Calculated properties

Mg3CdZn2O6 (space group P3m1), neutral Mg-on-Zn antisite (site 1 of 2), 36-atom cell
functional: HSE
calculated max. energy gap near E_F: 2.330 eV
calculated highest occupied to lowest unoccupied eigenvalue gap: 2.330 eV

Mo2 S2 Se1 Te1 (space group P3m1), neutral S-on-Se antisite, biaxially strained by -3% in the (0001) plane, cell of 24 atoms
functional: PBE+D3(BJ)
calculated max. energy gap near E_F: 0.545 eV
calculated highest occupied to lowest unoccupied eigenvalue gap: 0.545 eV

Ag1 C1 Cd2 Cl1 (space group P4mm), N incorporated on the C sublattice, 1 in every 8 substituted
functional: GGA-PBE
calculated max. energy gap near E_F: 0.563 eV
calculated highest occupied to lowest unoccupied eigenvalue gap: 0.000 eV

3C-SiC (space group F-43m), Ga substituting for Si, 1 in 16
functional: GGA-PBE
calculated max. energy gap near E_F: 1.384 eV
calculated highest occupied to lowest unoccupied eigenvalue gap: 0.000 eV
experiment: undoped SiC (beta, F-43m): band gap = 2.4 eV

Ge1 O4 Si1 (space group Cc), neutral Si-on-Ge antisite (site 1 of 2), 24-atom simulation cell
functional: HSE06@PBE
calculated max. energy gap near E_F: 6.140 eV
calculated highest occupied to lowest unoccupied eigenvalue gap: 6.140 eV

Cd2 S3 Se2 Zn3 (space group Cm)
functional: HSE
calculated max. energy gap near E_F: 1.739 eV
calculated highest occupied to lowest unoccupied eigenvalue gap: 1.739 eV

Ge3 O8 Zr1 (space group Immm)
functional: r²SCAN
calculated max. energy gap near E_F: 2.303 eV
calculated highest occupied to lowest unoccupied eigenvalue gap: 2.303 eV

MgZn4O5 (space group Cm), F substituting for O (site 1 of 5), 1 in 15
functional: rSCAN
calculated max. energy gap near E_F: 1.509 eV
calculated highest occupied to lowest unoccupied eigenvalue gap: 0.000 eV
experiment: Zn0.8Mg0.2O (alloy, wurtzite, P63mc): optical gap = 3.75 eV (film, 300 K, nominal composition, Mg fraction 0.1725 by EDX, Tauc plot of absorption)

Al4 As2 Ga1 In1 P4 (space group C2), neutral Al-on-Ga antisite, 48-atom simulation cell
functional: HSE06@PBE
calculated max. energy gap near E_F: 2.137 eV
calculated highest occupied to lowest unoccupied eigenvalue gap: 2.137 eV

Be1 S2 (space group Cccm), Lu incorporated on the Be sublattice, biaxial ε_∥ = +4.5% on (001), 25% Lu
functional: PBEsol+D3
calculated max. energy gap near E_F: 0.763 eV
calculated highest occupied to lowest unoccupied eigenvalue gap: 0.000 eV

Hf1 O8 Si2 Zr1 (space group I-4m2)
functional: PBE0@PBE
calculated max. energy gap near E_F: 7.563 eV
calculated highest occupied to lowest unoccupied eigenvalue gap: 7.563 eV

Bi1 Sb5 Te9 (space group P1), neutral Sb-on-Te antisite (site 9 of 9), 30-atom simulation cell
functional: r²SCAN+D3(BJ)
calculated max. energy gap near E_F: 0.358 eV
calculated highest occupied to lowest unoccupied eigenvalue gap: 0.000 eV

CuPt-ordered GaAlAs2, Hg incorporated on the Al sublattice, 1 in every 7 substituted
functional: AM05
calculated max. energy gap near E_F: 0.423 eV
calculated highest occupied to lowest unoccupied eigenvalue gap: 0.000 eV

Ge2 Sb1 Sc1 Se5 (space group P3m1)
functional: rev-vdW-DF2
calculated max. energy gap near E_F: 0.596 eV
calculated highest occupied to lowest unoccupied eigenvalue gap: 0.596 eV

Ge5Si3 (space group P3m1), neutral Li interstitial, 32-atom cell
functional: GGA-PBE
calculated max. energy gap near E_F: 0.214 eV
calculated highest occupied to lowest unoccupied eigenvalue gap: 0.000 eV

SnGe4SiN8 (space group C2/m)
functional: HSE
calculated max. energy gap near E_F: 2.851 eV
calculated highest occupied to lowest unoccupied eigenvalue gap: 2.851 eV